Relaxed structures from a DFT study of an O vacancy near the interface of HfO2/SiO2 on Si0.75Ge0.25(001) strained to Si

They can include metastable forms and reference structures, such as a clean host or a free molecule. Learned potentials proposed many of the starting structures, and made any amorphous part.

A reaction's end (Ge22H6Hf33O130Si100), relaxed in r2SCAN:
291
Lattice="10.8885 0 0 0 10.8885 0 1.0626 -0.3853 38.1647" pbc="T T T"
O 2.843 2.769 0.08
O 8.312 8.14 0.127
Si 4.049 3.866 0.225
Si 9.477 9.275 0.202
Si 1.594 1.752 0.329
Si 2 7.062 0.295
Si 4.072 9.392 0.282
Si 7.206 6.985 0.402
Si 7.504 1.806 0.489
Si 9.145 3.575 0.487
Ge 2.829 0.06 1.542
Si 0.245 8.142 1.5
Si 8.516 0.055 1.637
Si 5.678 2.778 1.609
Si 3.071 5.51 1.64
Ge 5.59 8.184 1.633
Ge 8.305 5.394 1.733
Ge 0.068 2.757 1.768
Si 4.296 1.378 2.939
Ge 1.559 4.214 2.999
Si 9.81 6.793 2.962
Si 1.522 9.524 2.97
Ge 7.022 9.617 2.972
Si 6.918 4.095 3.134
Si 4.337 6.809 3.112
Si 9.767 1.296 3.178
Ge 8.405 8.162 4.349
Si 5.615 0.045 4.375
Ge 2.934 2.738 4.359
Si 8.346 2.718 4.429
Si 0.203 5.511 4.436
Si 2.913 8.203 4.371
Si 0.261 -0.044 4.47
Si 5.653 5.474 4.515
Si 1.591 1.368 5.805
Si 6.975 1.373 5.756
Si 4.261 4.107 5.786
Si 9.736 4.099 5.781
Si 7.044 6.832 5.825
Si 1.568 6.856 5.758
Si 9.744 9.521 5.777
Si 4.287 9.551 5.77
Ge 8.36 0.01 7.134
Si 2.968 0.042 7.17
Si 0.211 2.734 7.158
Ge 5.609 2.718 7.151
Ge 2.909 5.483 7.162
Si 8.412 5.476 7.175
Ge 11.071 8.15 7.175
Si 5.66 8.197 7.165
Si 9.741 1.373 8.528
Si 1.547 4.103 8.546
Ge 7 4.12 8.541
Si 4.318 6.822 8.546
Ge 1.572 9.568 8.55
Si 4.291 1.369 8.597
Si 9.727 6.8 8.606
Si 7.013 9.542 8.556
Si 5.696 0.025 9.937
Si 11.04 0.007 9.918
Si 2.939 2.79 9.912
Si 5.633 5.47 9.944
Si 8.366 8.199 9.94
Ge 8.36 2.7 9.95
Si 11.102 5.44 9.951
Ge 2.964 8.172 9.963
Si 1.543 1.398 11.16
Si 9.706 4.108 11.287
Si 1.566 6.794 11.333
Si 6.987 6.844 11.273
Si 4.376 9.561 11.293
Si 7.009 1.338 11.401
Si 4.309 4.111 11.356
Si 9.7 9.553 11.362
Ge 2.969 0.108 12.519
Ge 11.028 2.647 12.582
Si 2.977 5.517 12.716
Ge 8.347 5.501 12.666
Si 11.102 8.176 12.678
Si 8.344 -0.018 12.822
Si 5.666 2.73 12.754
Ge 5.679 8.177 12.752
Ge 1.558 4.055 13.901
Si 1.66 9.577 13.87
Si 4.301 1.336 14.088
Si 9.748 1.317 14.144
Si 7.001 4.128 14.108
Si 9.746 6.853 14.08
Si 4.249 6.886 14.2
Ge 7.031 9.51 14.35
Si 2.631 2.473 15.244
Si 10.936 5.231 15.243
Si 0.557 0.131 15.307
Si 8.684 3.034 15.341
Si 3.275 8.744 15.357
Si 5.057 10.409 15.404
Si 5.853 5.724 15.462
Si 8.244 7.821 15.633
O 1.62 1.29 15.749
O 9.823 4.137 15.821
O 7.061 6.732 15.922
H 0.8 5.855 16.354
O 3.001 3.292 16.592
O 7.974 2.478 16.691
O 11.219 10.09 16.652
H 5.297 -0.058 16.815
O 5.142 5.298 16.866
O 2.534 8.586 16.851
O 8.898 8.094 17.125
H 9.593 0.65 17.595
O 10.124 1.445 17.701
Si 1.301 9.269 17.676
Si 2.484 3.374 18.122
O 9.906 5.856 18.138
O 0.921 3.897 18.188
Si 7.986 2.942 18.258
Si 5.246 4.662 18.343
O 6.475 3.614 18.37
Si 9.769 7.455 18.351
O 11.238 8.15 18.37
H 10.669 1.265 18.481
Si 10.245 4.333 18.667
O 2.614 1.892 18.756
O 3.723 4.23 18.789
O 1.929 10.229 18.831
O 7.696 1.632 19.186
O 5.765 5.702 19.489
Si 2.075 0.711 19.695
O 9.01 7.745 19.785
O 11.443 1.205 20.088
O 6.662 10.176 20.123
O 10.479 4.488 20.267
Si 7.562 0.626 20.431
O 9.124 0.205 20.699
Si 6.32 5.224 20.947
O 2.939 0.536 21.037
O 7.769 4.551 21.191
Si 10.39 0.994 21.282
Si 9.187 7.983 21.383
Hf 6.001 8.841 21.416
O 5.255 4.157 21.588
O 6.363 6.68 21.688
O 7.067 1.282 21.815
O 3.234 5.753 21.817
O 10.357 8.934 21.777
Hf 9.645 4.43 21.979
O 4.168 8.232 22.047
O 10.018 2.378 22.112
O 9.298 6.559 22.219
O 7.839 8.58 22.181
O 2.82 3.132 22.315
Si 3.86 4.354 22.343
O 1.562 7.704 22.291
O 11.088 0.262 22.538
Si 3.023 7.185 22.519
O 5.421 10.267 22.721
Hf 3.119 1.026 22.961
O 11.255 4.798 23.274
Hf 0.699 9.213 23.296
Hf 7.551 6.627 23.484
O 2.593 9.94 23.452
Hf 6.564 0.86 23.69
O 4.874 1.948 23.735
O 1.577 1.814 23.918
O 3.814 4.587 24.002
O 6.444 4.997 23.973
O 8.826 4.853 24.105
Hf 10.422 1.53 24.161
O 8.396 1.972 24.19
O 3.343 7.196 24.195
O 5.875 7.601 24.235
Hf 1.818 3.832 24.323
Hf 4.448 9.177 24.272
O 11.45 7.811 24.815
Hf 10.405 6.018 24.876
O 8.718 7.443 24.933
O 10.623 10.581 24.909
O 6.203 10.149 25.046
Hf 5.019 5.907 25.144
O 3.693 0.341 25.214
Hf 7.479 3.602 25.181
O 10.977 3.082 25.425
O 1.361 5.475 25.604
O 6.551 1.672 25.701
Hf 4.514 2.193 25.879
O 2.693 3.014 26.059
O 5.565 4.005 26.093
Hf 2.142 7.307 26.164
O 3.698 8.766 26.171
O 6.691 6.252 26.482
O 3.739 6.015 26.666
O 8.58 9.757 26.679
O 9.773 5.983 26.756
Hf 6.797 -0.255 26.913
Hf 8.284 7.573 26.93
O 1.438 0.765 27.009
O 1.268 9.108 27.024
Hf 10.5 10.399 26.957
O 7.979 3.745 27.069
Hf 3.003 10.463 27.053
O 9.907 1.438 27.181
Hf 0.929 2.705 27.318
O 4.672 0.881 27.509
O 6.471 8.805 27.708
Hf 6.497 4.907 28.058
O 1.923 6.887 28.224
O 9.964 7.939 28.162
O 7.25 1.123 28.344
O 10.376 3.902 28.356
Hf 8.864 2.481 28.533
O 2.228 3.781 28.48
O 4.89 3.66 28.619
Hf 3.365 5.462 28.652
O 8.014 6.164 28.705
Hf 9.945 5.845 28.9
O 5.21 6.38 29.004
O 2.76 9.705 29.018
O 10.605 10.322 29.039
Hf 0.823 8.501 29.134
Hf 5.584 1.868 29.362
O 0.912 1.857 29.506
Hf 5.752 8.321 29.544
O 7.288 3.457 29.561
O 5.394 10.474 29.815
O 3.715 1.495 30.054
O 11.05 6.931 30.267
O 9.265 1.867 30.428
Hf 2.345 2.959 30.359
O 2.888 5.105 30.538
O 7.37 8.199 30.52
Hf 10.889 0.48 30.745
Hf 3.588 10.349 30.674
O 9.527 4.654 30.889
O 4.388 8.458 31.043
O 0.917 9.351 31.043
O 5.84 2.492 31.394
Hf 7.918 3.233 31.55
O 1.935 0.847 31.759
O 1.043 3.676 31.811
Si 10.564 4.493 32.109
Si 7.698 8.396 32.09
O 3.493 3.372 32.225
O 7.06 4.919 32.223
Hf 11.152 7.86 32.297
O 9.869 0.081 32.434
O 2.38 7.202 32.416
O 9.16 7.836 32.356
O 7.449 9.943 32.464
Hf 2.501 5.174 32.616
Si 4.822 2.591 32.67
O 7.796 1.695 32.785
O 11.221 5.804 32.775
O 6.487 7.58 32.904
O 3.201 9.828 32.855
O 4.25 1.109 33.043
Si 8.395 0.235 33.077
Si 2.738 0.466 33.147
O 4.711 5.933 33.093
Hf 4.041 7.941 33.116
O 9.741 3.577 33.208
Si 6.361 5.927 33.239
O 5.431 3.312 34.002
O 11.186 8.712 34.087
O 1.913 0.77 34.464
O 2.425 5.179 34.578
O 8.249 0.051 34.7
O 7.174 5.829 34.652
Si 9.965 3.424 34.871
O 3.403 7.592 34.972
O 11.493 2.875 35.205
O 8.774 2.494 35.41
O 9.625 4.903 35.412
O 9.248 7.46 35.392
O 3.475 2.536 35.478
Si 5.102 2.789 35.529
Si 10.746 8.128 35.519
Si 1.943 1.955 35.583
Si 8.477 6.051 35.61
Si 2.426 6.431 35.599
Si 7.792 1.227 35.71
O 6.179 1.554 35.663
O 11.808 6.962 35.878
O 5.439 3.783 36.781
O 10.808 9.203 36.767
O 1.849 1.266 37.047
O 2.837 5.858 37.068
O 7.864 5.976 37.112
O 8.116 0.763 37.214
H 5.789 9.579 37.24
H 10.707 3.624 37.334
O 4.021 7.909 37.969

A reaction's end (Ge22H6Hf33O130Si100), relaxed in r2SCAN:
291
Lattice="10.8885 0 0 0 10.8885 0 1.0626 -0.3853 38.1647" pbc="T T T"
O 2.862 2.782 0.082
O 8.333 8.149 0.131
Si 4.069 3.88 0.219
Si 9.497 9.286 0.199
Si 1.614 1.766 0.332
Si 2.023 7.077 0.291
Si 4.095 9.408 0.282
Si 7.226 6.995 0.404
Si 7.525 1.821 0.487
Si 9.168 3.592 0.487
Ge 2.854 0.077 1.546
Si 0.271 8.161 1.5
Si 8.542 0.072 1.636
Si 5.702 2.798 1.609
Si 3.097 5.528 1.638
Ge 5.614 8.202 1.635
Ge 8.33 5.41 1.738
Ge 0.092 2.778 1.77
Si 4.323 1.399 2.942
Ge 1.586 4.234 3.001
Si 9.837 6.813 2.965
Si 1.547 9.544 2.975
Ge 7.048 9.637 2.973
Si 6.943 4.112 3.139
Si 4.362 6.827 3.114
Si 9.793 1.315 3.179
Si 5.645 0.068 4.378
Si 8.376 2.737 4.434
Ge 2.965 2.763 4.363
Si 0.234 5.535 4.439
Si 2.942 8.225 4.375
Ge 8.435 8.187 4.353
Si 0.29 -0.018 4.475
Si 5.682 5.499 4.52
Si 1.621 1.395 5.81
Si 7.008 1.392 5.764
Si 4.293 4.132 5.794
Si 9.767 4.124 5.786
Si 1.598 6.88 5.764
Si 7.075 6.858 5.83
Si 9.775 9.547 5.782
Si 4.318 9.575 5.774
Ge 8.393 0.031 7.149
Si 3.003 0.073 7.174
Ge 5.65 2.748 7.157
Si 0.246 2.765 7.167
Ge 2.942 5.512 7.171
Si 8.446 5.504 7.18
Ge 0.216 8.178 7.18
Si 5.694 8.225 7.174
Si 9.773 1.404 8.535
Si 4.331 1.402 8.598
Si 1.581 4.137 8.561
Ge 7.038 4.152 8.555
Si 9.761 6.831 8.612
Si 4.355 6.851 8.556
Ge 1.607 9.598 8.552
Si 7.047 9.562 8.576
Si 11.076 0.038 9.919
Si 5.734 0.063 9.945
Si 2.989 2.829 9.915
Ge 8.405 2.739 9.966
Si 5.669 5.501 9.96
Si 11.138 5.486 9.964
Ge 3.006 8.211 9.967
Si 8.396 8.208 9.965
Si 1.595 1.429 11.144
Si 9.752 4.153 11.307
Si 1.61 6.843 11.344
Si 7.022 6.847 11.319
Si 4.42 9.595 11.302
Si 7.041 1.384 11.41
Si 4.35 4.149 11.381
Si 9.735 9.581 11.36
Ge 3.01 0.15 12.517
Ge 11.117 2.703 12.565
Ge 8.37 5.488 12.733
Si 3.021 5.571 12.733
Si 11.145 8.227 12.687
Si 8.38 0.019 12.805
Si 5.702 2.766 12.79
Ge 5.721 8.222 12.772
Ge 1.62 4.104 13.929
Si 1.693 9.649 13.881
Si 4.325 1.37 14.103
Si 9.81 1.371 14.068
Si 9.785 6.9 14.076
Si 7.023 4.107 14.224
Si 4.279 6.946 14.226
Ge 7.072 9.575 14.357
Si 10.93 5.242 15.22
Si 0.597 0.255 15.285
Si 2.715 2.557 15.303
Si 8.751 2.957 15.401
Si 3.282 8.808 15.375
Si 5.087 10.451 15.422
Si 5.913 5.808 15.476
Si 8.315 7.909 15.625
O 1.617 1.442 15.785
O 9.822 4.146 15.8
O 7.142 6.808 15.874
H 0.816 5.842 16.321
O 3.2 3.326 16.655
O 11.19 10.31 16.668
H 5.332 -0.007 16.828
O 8.37 2.117 16.77
O 2.461 8.692 16.828
O 5.274 5.471 16.942
O 8.953 8.174 17.121
O 6.251 3.194 17.699
Si 1.302 9.489 17.666
Si 7.537 2.332 18.146
H 10.46 3.611 18.092
Si 2.817 3.577 18.207
Si 5.521 4.528 18.217
O 10.218 6.095 18.177
O 1.684 4.721 18.369
Si 9.833 7.655 18.386
O 11.225 8.475 18.477
Si 11.008 4.807 18.747
O 2.055 10.467 18.707
O 6.998 1.023 18.906
O 2.46 2.179 18.885
H 9.337 3.305 18.886
O 4.12 4.189 18.92
O 8.47 3.066 19.257
O 6.421 5.201 19.377
Si 1.977 0.87 19.681
O 8.991 7.763 19.786
O 11.307 1.174 20.021
O 6.567 9.817 20.232
O 10.771 4.722 20.328
Si 7.332 0.363 20.354
O 8.958 0.258 20.516
O 2.832 0.626 21.023
Si 6.42 5.082 20.983
Si 10.229 0.986 21.186
Si 9.205 7.972 21.383
O 5.248 4.112 21.564
O 7.809 4.627 21.641
O 6.254 6.597 21.551
Hf 5.914 8.659 21.632
O 6.9 1.125 21.712
O 10.361 8.968 21.689
O 3.206 5.722 21.833
O 9.965 2.401 22.017
Hf 9.798 4.435 21.967
O 4.004 8.212 22.015
O 9.424 6.563 22.224
O 7.855 8.444 22.241
O 2.838 3.115 22.348
Si 3.872 4.342 22.357
O 1.442 7.612 22.377
O 10.862 0.248 22.494
Si 2.925 7.141 22.549
O 5.224 10.291 22.76
Hf 3.136 0.99 22.931
O 11.307 4.768 23.291
Hf 11.505 9.214 23.297
Hf 7.605 6.493 23.367
O 2.495 9.934 23.449
Hf 6.512 0.811 23.656
O 4.869 1.954 23.757
O 1.548 1.757 23.851
O 3.832 4.587 24.011
O 6.447 4.964 24.009
O 5.839 7.59 24.03
Hf 10.389 1.506 24.108
O 8.355 1.91 24.113
O 8.881 4.779 24.11
O 3.298 7.192 24.221
Hf 1.842 3.768 24.332
Hf 4.358 9.182 24.309
Hf 10.407 5.99 24.881
O 8.65 7.336 24.896
O 11.397 7.811 24.85
O 10.619 10.576 24.899
O 6.195 10.104 25.022
Hf 7.485 3.551 25.147
Hf 5.029 5.932 25.127
O 3.693 0.286 25.219
O 10.986 3.035 25.408
O 1.358 5.445 25.612
O 6.558 1.628 25.689
Hf 4.53 2.175 25.886
O 2.695 2.962 26.05
O 5.569 3.983 26.097
Hf 2.119 7.278 26.172
O 3.692 8.732 26.214
O 6.632 6.283 26.484
O 8.585 9.716 26.64
O 3.734 5.987 26.652
O 9.768 5.971 26.754
Hf 8.272 7.539 26.901
Hf 10.498 10.381 26.95
Hf 6.812 10.612 26.882
O 1.43 0.743 27.016
O 7.973 3.73 27.04
O 1.261 9.093 27.034
Hf 2.996 10.445 27.077
O 9.893 1.417 27.18
Hf 0.911 2.682 27.313
O 4.668 0.863 27.51
O 6.469 8.805 27.709
Hf 6.474 4.881 28.025
O 1.915 6.867 28.228
O 9.95 7.918 28.164
O 7.243 1.099 28.329
O 10.36 3.886 28.347
Hf 8.847 2.466 28.522
O 2.216 3.761 28.467
O 4.878 3.637 28.609
Hf 3.358 5.442 28.641
O 7.995 6.143 28.676
Hf 9.927 5.831 28.898
O 5.2 6.361 29
O 2.748 9.691 29.033
O 10.59 10.306 29.032
Hf 11.693 8.482 29.135
Hf 5.578 1.841 29.355
O 0.9 1.843 29.504
O 7.275 3.442 29.545
Hf 5.752 8.3 29.537
O 5.393 10.465 29.823
O 3.706 1.479 30.049
O 11.036 6.911 30.268
O 9.25 1.853 30.419
Hf 2.338 2.944 30.351
O 2.883 5.084 30.531
O 7.367 8.18 30.522
Hf 10.877 0.465 30.74
Hf 3.591 10.337 30.68
O 9.518 4.639 30.887
O 4.392 8.444 31.042
O 0.89 9.335 31.043
O 5.832 2.48 31.387
Hf 7.906 3.219 31.539
O 1.927 0.83 31.76
O 1.037 3.662 31.804
Si 10.557 4.478 32.105
Si 7.693 8.385 32.091
O 3.485 3.356 32.225
O 7.061 4.906 32.227
Hf 11.145 7.842 32.297
O 9.863 0.079 32.436
O 2.378 7.186 32.409
O 9.153 7.824 32.363
O 7.446 9.932 32.466
Hf 2.495 5.159 32.611
Si 4.816 2.577 32.665
O 7.786 1.688 32.783
O 11.217 5.787 32.773
O 6.483 7.57 32.908
O 3.196 9.813 32.854
O 4.246 1.093 33.036
Si 8.389 0.229 33.077
Si 2.732 0.452 33.146
O 4.712 5.918 33.096
Hf 4.041 7.925 33.107
O 9.741 3.564 33.209
Si 6.362 5.916 33.243
O 5.431 3.297 33.995
O 11.191 8.701 34.085
O 1.918 0.762 34.47
O 2.424 5.175 34.577
O 8.245 0.048 34.703
O 7.178 5.823 34.656
Si 9.968 3.418 34.869
O 3.404 7.59 34.967
O 11.497 2.868 35.208
O 8.778 2.492 35.412
O 9.63 4.899 35.411
O 9.253 7.457 35.396
O 3.48 2.534 35.48
Si 5.107 2.787 35.527
Si 10.753 8.124 35.519
Si 1.949 1.951 35.585
Si 8.483 6.047 35.611
Si 2.431 6.428 35.596
Si 7.796 1.225 35.714
O 6.184 1.553 35.672
O 11.812 6.958 35.885
O 5.448 3.79 36.772
O 10.821 9.206 36.762
O 1.862 1.271 37.054
O 2.853 5.868 37.068
O 7.879 5.979 37.119
O 8.128 0.768 37.22
H 5.812 9.597 37.243
H 10.732 3.648 37.337
O 4.045 7.924 37.967

A reaction's end (Ge22H6Hf33O130Si100), relaxed in r2SCAN:
291
Lattice="10.8885 0 0 0 10.8885 0 1.0626 -0.3853 38.1647" pbc="T T T"
O 2.845 2.77 0.078
O 8.314 8.141 0.126
Si 4.051 3.867 0.224
Si 9.479 9.277 0.201
Si 1.597 1.754 0.328
Si 2.002 7.063 0.294
Si 4.075 9.393 0.281
Si 7.208 6.986 0.401
Si 7.506 1.807 0.487
Si 9.147 3.576 0.486
Ge 2.831 0.061 1.541
Si 0.248 8.143 1.499
Si 8.518 0.056 1.636
Si 5.68 2.779 1.608
Si 3.073 5.511 1.639
Ge 5.592 8.185 1.631
Ge 8.307 5.395 1.732
Ge 0.07 2.758 1.766
Si 4.298 1.379 2.938
Ge 1.561 4.215 2.998
Si 9.813 6.794 2.961
Si 1.524 9.526 2.969
Ge 7.024 9.618 2.97
Si 6.92 4.096 3.133
Si 4.339 6.81 3.111
Si 9.769 1.297 3.177
Ge 8.407 8.164 4.348
Si 5.617 0.046 4.373
Ge 2.936 2.739 4.358
Si 8.348 2.719 4.427
Si 0.206 5.512 4.434
Si 2.915 8.204 4.37
Si 0.263 -0.043 4.469
Si 5.655 5.475 4.514
Si 1.594 1.369 5.804
Si 6.978 1.373 5.754
Si 4.263 4.108 5.785
Si 9.738 4.101 5.779
Si 7.047 6.833 5.824
Si 1.571 6.857 5.757
Si 9.747 9.522 5.775
Si 4.29 9.552 5.768
Ge 8.363 0.01 7.133
Ge 5.611 2.719 7.15
Si 2.971 0.043 7.169
Si 0.214 2.735 7.157
Ge 2.911 5.484 7.161
Si 8.415 5.477 7.173
Si 5.662 8.198 7.164
Ge 11.074 8.151 7.174
Si 9.743 1.374 8.527
Si 1.549 4.104 8.545
Ge 7.003 4.121 8.54
Si 4.32 6.823 8.545
Ge 1.574 9.569 8.548
Si 4.293 1.371 8.596
Si 9.73 6.801 8.605
Si 7.016 9.543 8.555
Si 5.699 0.026 9.936
Si 11.043 0.008 9.917
Ge 8.362 2.7 9.949
Si 2.942 2.791 9.91
Si 11.104 5.441 9.949
Si 5.635 5.471 9.942
Si 8.368 8.2 9.939
Ge 2.966 8.173 9.961
Si 1.546 1.399 11.158
Si 9.708 4.109 11.286
Si 1.568 6.795 11.331
Si 6.99 6.845 11.272
Si 4.379 9.562 11.292
Si 7.011 1.339 11.4
Si 4.311 4.112 11.355
Si 9.703 9.553 11.361
Ge 2.972 0.108 12.518
Ge 11.031 2.648 12.58
Si 2.98 5.518 12.714
Ge 8.349 5.501 12.665
Si 11.104 8.177 12.676
Si 8.347 -0.017 12.82
Si 5.668 2.731 12.753
Ge 5.682 8.178 12.751
Ge 1.561 4.056 13.899
Si 1.662 9.578 13.869
Si 4.304 1.337 14.087
Si 9.751 1.317 14.143
Si 7.003 4.129 14.108
Si 9.749 6.854 14.078
Si 4.251 6.888 14.198
Ge 7.034 9.511 14.348
Si 2.634 2.474 15.243
Si 10.938 5.232 15.241
Si 0.559 0.132 15.306
Si 8.687 3.035 15.34
Si 3.278 8.745 15.356
Si 5.059 10.409 15.402
Si 5.854 5.726 15.461
Si 8.246 7.822 15.632
O 1.622 1.291 15.748
O 9.825 4.138 15.82
O 7.064 6.733 15.92
H 0.803 5.855 16.353
O 3.004 3.294 16.591
O 7.978 2.477 16.69
O 11.221 10.09 16.651
H 5.299 -0.058 16.814
O 5.142 5.302 16.865
O 2.537 8.588 16.85
O 8.901 8.095 17.124
H 9.589 0.653 17.6
O 10.127 1.445 17.701
Si 1.303 9.27 17.675
Si 2.486 3.375 18.121
O 9.908 5.857 18.137
O 0.922 3.898 18.186
Si 7.988 2.944 18.256
Si 5.247 4.664 18.341
Si 9.772 7.457 18.349
O 6.477 3.617 18.363
O 11.241 8.151 18.368
H 10.671 1.264 18.481
Si 10.247 4.334 18.665
O 2.617 1.893 18.754
O 3.725 4.232 18.788
O 1.93 10.23 18.83
O 7.697 1.635 19.186
O 5.768 5.703 19.488
Si 2.077 0.713 19.694
O 9.013 7.746 19.784
O 11.446 1.208 20.087
O 6.665 10.179 20.122
O 10.48 4.488 20.265
Si 7.565 0.629 20.43
O 9.127 0.208 20.696
Si 6.322 5.226 20.946
O 2.942 0.538 21.036
O 7.771 4.553 21.19
Si 10.393 0.996 21.281
Si 9.189 7.985 21.382
Hf 6.003 8.843 21.415
O 5.257 4.158 21.587
O 6.364 6.682 21.687
O 7.071 1.283 21.815
O 3.236 5.755 21.815
O 10.359 8.936 21.776
Hf 9.647 4.431 21.978
O 4.17 8.234 22.046
O 10.02 2.379 22.111
O 9.301 6.561 22.217
O 7.841 8.581 22.179
O 2.822 3.134 22.314
Si 3.862 4.356 22.342
O 1.565 7.706 22.289
O 11.09 0.264 22.537
Si 3.025 7.187 22.518
O 5.424 10.269 22.72
Hf 3.121 1.028 22.96
O 11.257 4.799 23.272
Hf 0.701 9.215 23.295
Hf 7.553 6.629 23.483
O 2.596 9.942 23.451
Hf 6.567 0.862 23.69
O 4.876 1.95 23.734
O 1.579 1.816 23.917
O 3.816 4.589 24.001
O 6.446 4.998 23.972
O 8.828 4.855 24.104
Hf 10.424 1.531 24.159
O 8.398 1.974 24.189
O 3.345 7.197 24.194
O 5.877 7.603 24.234
Hf 1.82 3.834 24.322
Hf 4.45 9.178 24.271
O 11.452 7.812 24.814
Hf 10.407 6.02 24.875
O 8.72 7.445 24.932
O 10.624 10.583 24.908
O 6.205 10.151 25.045
Hf 5.022 5.909 25.143
O 3.695 0.343 25.213
Hf 7.481 3.604 25.18
O 10.979 3.084 25.424
O 1.363 5.477 25.603
O 6.553 1.673 25.7
Hf 4.516 2.194 25.878
O 2.695 3.016 26.058
O 5.567 4.007 26.092
Hf 2.144 7.309 26.163
O 3.7 8.768 26.169
O 6.693 6.253 26.481
O 3.741 6.017 26.665
O 8.582 9.759 26.678
O 9.775 5.985 26.755
Hf 6.799 -0.253 26.912
Hf 8.286 7.575 26.928
O 1.44 0.766 27.008
O 1.27 9.109 27.023
Hf 10.502 10.401 26.955
O 7.981 3.747 27.068
Hf 3.005 10.464 27.052
O 9.909 1.44 27.18
Hf 0.931 2.707 27.317
O 4.674 0.883 27.508
O 6.473 8.807 27.707
Hf 6.499 4.909 28.056
O 1.925 6.889 28.222
O 9.966 7.941 28.161
O 7.252 1.124 28.343
O 10.378 3.904 28.355
Hf 8.866 2.482 28.532
O 2.23 3.782 28.479
O 4.892 3.662 28.617
Hf 3.367 5.463 28.651
O 8.016 6.166 28.704
Hf 9.947 5.847 28.898
O 5.212 6.381 29.003
O 2.762 9.706 29.016
O 10.607 10.324 29.037
Hf 0.825 8.502 29.132
Hf 5.585 1.87 29.361
O 0.913 1.859 29.504
Hf 5.754 8.323 29.543
O 7.29 3.459 29.56
O 5.396 10.476 29.814
O 3.717 1.497 30.052
O 11.052 6.933 30.266
O 9.267 1.869 30.427
Hf 2.347 2.96 30.358
O 2.89 5.107 30.537
O 7.372 8.2 30.519
Hf 10.89 0.482 30.744
Hf 3.59 10.35 30.672
O 9.529 4.656 30.888
O 4.39 8.46 31.042
O 0.919 9.352 31.041
O 5.842 2.494 31.393
Hf 7.92 3.234 31.549
O 1.937 0.849 31.758
O 1.045 3.678 31.81
Si 10.566 4.495 32.108
Si 7.7 8.397 32.089
O 3.494 3.374 32.224
O 7.062 4.92 32.222
Hf 11.154 7.861 32.296
O 9.871 0.082 32.433
O 2.382 7.204 32.415
O 9.161 7.837 32.355
O 7.45 9.944 32.463
Hf 2.503 5.176 32.615
Si 4.824 2.593 32.669
O 7.797 1.697 32.783
O 11.223 5.806 32.773
O 6.489 7.582 32.903
O 3.203 9.829 32.854
O 4.252 1.11 33.041
Si 8.397 0.236 33.076
Si 2.74 0.468 33.145
O 4.713 5.934 33.092
Hf 4.043 7.943 33.114
O 9.742 3.579 33.207
Si 6.363 5.929 33.238
O 5.433 3.313 34.001
O 11.188 8.714 34.086
O 1.915 0.772 34.463
O 2.427 5.181 34.576
O 8.251 0.053 34.699
O 7.175 5.831 34.651
Si 9.966 3.425 34.869
O 3.405 7.594 34.971
O 11.495 2.877 35.204
O 8.776 2.496 35.408
O 9.627 4.905 35.411
O 9.249 7.461 35.391
O 3.477 2.538 35.477
Si 5.104 2.791 35.528
Si 10.748 8.129 35.518
Si 1.945 1.956 35.582
Si 8.479 6.052 35.609
Si 2.428 6.433 35.598
Si 7.794 1.229 35.709
O 6.181 1.556 35.661
O 11.809 6.964 35.877
O 5.441 3.785 36.779
O 10.81 9.204 36.766
O 1.851 1.268 37.045
O 2.839 5.859 37.066
O 7.866 5.977 37.111
O 8.118 0.764 37.213
H 5.792 9.58 37.239
H 10.709 3.626 37.333
O 4.023 7.91 37.968
